{"compound": "alpha-AgGaO2", "system": "neutral silver vacancy, Ag-rich", "method": "r2SCAN", "defect formation energy [eV]": 1.45}
{"compound": "tetragonal ordered MgSe0.2S0.8", "space_group": "I4/mmm", "system": "neutral sulfur vacancy, site 4e at 0 0 0.1, S-rich", "method": "r2SCAN", "defect formation energy [eV]": 4.79}
{"compound": "hexagonal Y3Mg7Ru", "space_group": "P63/mmc", "system": "neutral magnesium vacancy, site 6h at 0.77 0.55 0.25, Mg-rich", "method": "r2SCAN", "defect formation energy [eV]": 0.94}
{"compound": "calcite-type VBO3", "space_group": "R-3c", "system": "neutral O vacancy, O-rich", "method": "r2SCAN+U", "defect formation energy [eV]": 6.79}
{"compound": "tetragonal CoSb2O6", "space_group": "P42/mnm", "system": "neutral oxygen vacancy, site 8j at 0.3 0.3 0.33, O-rich", "method": "r2SCAN+U", "defect formation energy [eV]": 3.96}
{"compound": "cubic BaPtAs", "space_group": "P213", "system": "neutral platinum vacancy, Pt-rich", "method": "r2SCAN+rVV10", "defect formation energy [eV]": 1.47}
{"compound": "Na3SbSe3", "space_group": "P213", "system": "neutral Na vacancy, site 4a at 0.08 0.08 0.08, Na-rich", "method": "r2SCAN+rVV10", "defect formation energy [eV]": 2.96}
{"compound": "cubic SiAs4Se8", "space_group": "F-43m", "system": "neutral arsenic vacancy, As-rich", "method": "r2SCAN+rVV10", "defect formation energy [eV]": 1.58}
{"compound": "tetragonal LaNiBN", "space_group": "P4/nmm", "system": "neutral nitrogen vacancy, N-rich", "method": "r2SCAN", "defect formation energy [eV]": 3.30}
{"compound": "chalcopyrite AgGaS2", "system": "neutral silver vacancy, Ag-rich", "method": "r2SCAN", "defect formation energy [eV]": 1.03}
{"compound": "monoclinic Mo2S3", "space_group": "P21/m", "system": "neutral molybdenum vacancy, site 2e at 0.31 0.25 0.51, Mo-rich", "method": "r2SCAN", "defect formation energy [eV]": 1.37}
{"compound": "cubic Mg3Ni20B6", "space_group": "Fm-3m", "system": "neutral magnesium vacancy, site 4a at 0 0 0, Mg-rich", "method": "r2SCAN", "defect formation energy [eV]": 1.67}
{"compound": "orthorhombic Y3ScSb2", "space_group": "Ibam", "system": "neutral yttrium vacancy, site 4a at 0 0 0.25, Y-rich", "method": "r2SCAN+rVV10", "defect formation energy [eV]": 0.58}
{"compound": "monoclinic Ca9In3O2", "space_group": "C2/m", "system": "neutral calcium vacancy, site 4i at 0.33 0 0.32, Ca-rich", "method": "r2SCAN", "defect formation energy [eV]": 1.14}
{"compound": "Be2Sn2As3P", "space_group": "C2", "system": "neutral As vacancy, site 4c at 0.25 0.74 0.7, As-rich", "method": "r2SCAN", "defect formation energy [eV]": 2.11}
{"compound": "rhombohedral GeSbTe3", "space_group": "R-3", "system": "neutral germanium vacancy, Ge-rich", "method": "r2SCAN+rVV10", "defect formation energy [eV]": 0.57}